{"compound": "a-InGaZnO4 (low density, 5.24 g/cc)", "system": "In atom (neighbours O at 2.09, 2.11, 2.19, 2.23 and 2.36 Å; nearest metal Ga at 2.90 Å; 2.26 Å from the defect) at an O vacancy (charge +2; the missing O was bonded to 1 In, 1 Ga and 2 Zn; nearest metals In at 2.3 Å, Zn at 2.4 Å, Zn at 2.5 Å, Ga at 2.8 Å and Zn at 3.4 Å)", "method": "LAK on r²SCAN geometries", "remark": "such values missed their lab check, which had only other elements; a learned potential made the glass", "¹¹⁵In quadrupolar coupling constant C_Q [MHz]": 280, "quadrupolar asymmetry": 0.44}